{"formula": "Ti2CN", "sg": "I41/amd, #141", "case": "substitutional Cu impurity at the N site (Cu(N)), ordered phase of the alloy", "xc": "optB86b-vdW on r²SCAN geometries", "remark": "not checked against measurements", "heat of solution of copper (references: bulk Cu, N2) [eV]": 5.78}
{"formula": "CuAl2", "sg": "I4/mcm", "case": "Au on Cu's site", "xc": "optB86b-vdW on r²SCAN geometries", "remark": "not checked against measurements", "solution energy of Au relative to bulk Au and bulk Cu [eV]": -0.14}
{"formula": "excess Sr atom in non-crystalline SiO2", "case": "for q = 0, averaged over cells with only the lowest-energy site of each counted", "xc": "HSE06 on r²SCAN geometries", "remark": "not checked against measurements; a learned potential made the glass", "formation energy with μ_Sr set to the energy of an isolated Sr atom [eV]": -1.94}
{"formula": "RhAl", "sg": "Pm-3m, #221", "case": "chlorine trapped by the aluminum vacancy, Cl with 8 Rh and 6 Al neighbors, including Al vacancy formation, chemical potentials from gaseous Cl2 for Cl and the pure element for Al", "xc": "DFT-r2SCAN", "remark": "not checked against measurements", "E_sol (no ZPE) [eV]": 4.91, "zero-point-corrected energy of solution ΔE_sol [eV]": 4.93}